First-principles data

Within r2SCAN-D4//ωB97X-D3(BJ), the gas-phase dissociative electron attachment e⁻ + SiMe2Br2 → SiMe2Br⁻ + Br (remark: not checked against measurements) is found to have a thermodynamic energy threshold E_thr at 0 K of 2.62 eV.

The reaction [C4H11O3Si]* + Ru(tmm)(CO)3 → [C4H11O3Si]Ru(tmm)(CO)2* + CO (Ru(tmm)(CO)3 = tricarbonyl(trimethylenemethane)ruthenium) at a full inhibitor layer of butyltrihydroxysilane (bound by Si(nBu)(OH)3 → SiC4H11O3* + ½ H2; 5.6 per nm²), less one molecule per cell, on bare TiN(100) surface (surface cell area 1.78 nm², p = 10 Pa) was studied in transition-state theory on optB88-vdW//r2SCAN+rVV10 (remark: not checked against measurements; from a constrained structure, not a true saddle; with estimated vibrations), where its kB T² d ln k/dT for the reaction from the adsorbed state at 250 °C equals 4.17 eV, its log k (base 10, k in s⁻¹) for the surface reaction from the adsorbed state at 250 °C equals -28.9 and its log10 of the reactive sticking coefficient at 250 °C equals -39.3.

An O atom (neighbours Ga at 1.80 Å (which has 4 O), In at 2.13 Å (5 O), In at 2.15 Å (5 O); 3.21 Å from the defect) at an O vacancy (charge +1; the missing O was bonded to 3 In and 1 Zn; nearest metals Zn at 1.8 Å, In at 2.1 Å, In at 2.2 Å, In at 2.8 Å and Zn at 3.0 Å) in amorphous In-Ga-Zn oxide (In:Ga:Zn = 5:1:3) was studied in HSE06 on r2SCAN geometries (remark: not checked against measurements; a learned potential made the glass; it may ionize in a larger cell; this form is never the stable one in HSE06), where its Fermi contact coupling A_iso of ¹⁷O equals -70.4 MHz, its principal ¹⁷O HFCC (smallest in magnitude) equals -64.6 MHz, its oxygen-17 principal hyperfine parameter A of intermediate magnitude equals -64.6 MHz and its principal ¹⁷O hyperfine coupling constant of largest magnitude equals -82.0 MHz.

Within r²SCAN, Y substituting for Ir at the (111) coherent twin boundary in Ir (iridium) (space group #225) (remark: not checked against measurements; the reference site may not be converged) is found to have a segregation energy at the site closest to the fault plane (negative = bound) of -0.120 eV and a ΔE_seg (most favorable site near the fault, negative = segregation favored) of -0.205 eV.